Crystal & Space group & System & Functional & Remark & Result \\
\hline
YNi2CuGa4 & R-3m & (11-20) surface, 10.1 Å film & PBEsol & - & surface energy 1.33 J/m2 \\
Ca3Mg4Sc & P4/mmm, tetragonal & - & HSE06 & doubtful: it includes the strain energy of another functional's geometry & E_f -0.05 eV/atom \\
K2Sn2S5 & C2/c & neutral S vacancy (site 1 of 3), 36-atom cell, from the pure elements & PET-MAD-S 1.6 (machine-learned potential) & - & defect formation enthalpy ΔHf 2.28 eV \\
Ag2GeS2Te & Cmc21, orthorhombic & - & mTASK & - & theoretical band-gap energy 1.36 eV \\
AgHS & Aem2, orthorhombic & - & r2SCAN+rVV10 & - & theoretical Eg^dir 2.585 eV \\
Cd5HgS3Se3 & P3m1, trigonal & Mn-for-Cd substitution (Mn_{Cd}) (site 1 of 5), 1 in every 15 substituted & r2SCAN & - & total spin moment ms of the cell 5 μ_B; max. atomic spin moment ms 4.410 μ_B \\
CsLiTeBr4Cl2 & C2 & - & PBEsol & - & bulk elastic modulus 12 GPa \\
Hf4S5Se2Te & Cm, monoclinic & Br-for-S substitution (Br_{S}) (site 2 of 5), 1 in every 20 substituted & r2SCAN+D3(BJ) & - & electronic DOS in a window of about ±0.4 eV centered on the Fermi energy 0.227 states/eV per atom \\
AuMg4Sn & R-3m, rhombohedral & neutral O interstitial (O_{i}), relative to the pure elements, supercell of 24 atoms & LDA & doubtful: it includes the strain energy of another functional's geometry & defect formation enthalpy ΔHf -3.42 eV \\
In4Al2P3SbAs2 & R3 & - & PBE0 & - & theoretical band-gap energy 1.56 eV \\
CaMgS2 & - & film with its surfaces parallel to the (001) planes, film thickness ~8 Å, plane indexed on the ordered lattice, Cd replacing the outermost Mg atoms & r2SCAN & - & CBM depth below vacuum 2.51 eV \\
Pt3Se10Zr2 & P-3m1, trigonal & - & TM & - & electronic DOS in a window of about ±0.4 eV centered on the Fermi energy 0.161 states/eV per atom \\